DFT results

| formula | symmetry | system | theory | remark | result |
|---|---|---|---|---|---|
| AsIn3PSb | Imm2 | - | PBE | - | Debye characteristic temperature from elastic data 228.6 K |
| AsGa6P3Sb2(100) | C2 | 6.1 Å slab | r2SCAN | - | electron affinity χ 4.67 eV |
| NbWMoSi6 | Fmm2 | neutral Si vacancy (next to 3 Mo, 1 Nb, 5 Si and 1 W), 27-atom cell, from the pure elements | PBE | doubtful: it includes the strain energy of another functional's geometry | ΔEf 2.90 eV |
| GdPdRuSi2(100) | I-4m2 | 8.2 Å slab | SevenNet-l3i5 (machine-learned potential) | - | E_surf 1.40 J/m2 |